DFT results

## TaCrN2 (tantalum chromium nitride) (#174)
SevenNet-0 (machine-learned potential) results
remark: without LO-TO splitting
highest optical phonon frequency at Γ: 554 cm⁻¹

## Cs3CoBr5 (I4/mcm), +2% biaxial strain in the (001) plane, other dimensions held
DFT-PBE results
highest spin moment of any atom: 2.378 μB
E(ε) − E(0): 1.968 meV atom⁻¹
⟨σ∥⟩ (tension positive): 0.355 GPa